Calculated properties

At the r2SCAN+D3(BJ) level, a sheet of AlSe (P63mc) (4 layers) shows an average distance from each atom to its closest neighbor of 2.442 Å, a thickness d from the bottommost to the topmost atom of 29.46 Å and an average spacing between adjacent layers of 8.201 Å.

At the DFT (r2SCAN) level, ordered Al0.5Ga0.5P0.5Sb0.5 (Pm) shows a mean atomic volume of 24.4 Å³ per atom.

At the DFT-PBEsol level, CuClI (P-1) shows a lowest zone-center optical phonon frequency (negative if imaginary) of 38.21 cm-1.

According to r2SCAN+D3(BJ), TaSe2 (P-6m2) has an a-axis lattice constant of 3.449 Å and a unit cell dimension c of 25.66 Å. As measured, TaSe2 (P-6m2) has a = 3.436 Å (4Ha).

According to SevenNet-0 (machine-learned potential), C substituting for P in ZrP2S6 (P42/m) (1 in 8) has a substitution energy E_sub of 1.88 eV.

At the hybrid DFT (HSE06) level, Mg substituting for Cu in Sr3Cu2Zn2Sb4 (P-3m1) (1 in 8) shows a calculated energy gap between occupied and unoccupied states of 0.000 eV.

At the hybrid DFT (HSE06) level, a (11-20) film of SrAu2Ga2Sn (about 9 Å thick, with Ag for the outermost Au) shows a calculated bandgap of 0.00 eV.

At the hybrid DFT (HSE06) level, the (100) surface of Ba3Sr2Ca (Cmmm) (6.6 Å film) shows a calculated bandgap of 0.00 eV.

According to HISS+SOC, CaKClBr2(110) surface (Cmcm) (12.1 Å film) (remark: doubtful: it includes the strain energy of another functional's geometry) has a γ_surf of 0.29 J/m².

According to r2SCAN+rVV10, Au6SrSi(10-10) surface (R-3m) (7.7 Å film) has a D(E) averaged from about 0.2 eV below to about 0.2 eV above E_F of 0.280 states/eV per atom.

At the hybrid DFT (HSE06) level, a sheet of HgPb2O2Cl2 (C2/m) (2 layers) shows a conduction band minimum below the vacuum level of 3.04 eV.

According to N12-SX, a sheet of AuPS2 (remark: doubtful) has an ionization potential of 5.37 eV.

At the MACE-MPA-0 (machine-learned potential) level, a Pt dopant on a Rh site (Pt_{Rh}) in RhY3Si3 (P-1) (1 in 4) shows a substitution energy E_sub of -0.27 eV.

At the v2-sregTM level, AgDySi (P-62m) shows a magnetization M of 1.59 μB/atom.

According to hybrid DFT (HSE06), LaBaNO (Pca21) has a mean atomic volume of 23.6 Å³ per atom.

At the DFT (LDA) level, the (100) surface of Ta2PtPd4 (C2/m) (13.3 Å film) (remark: doubtful: it includes the strain energy of another functional's geometry) shows a γ_surf of 2.69 J/m².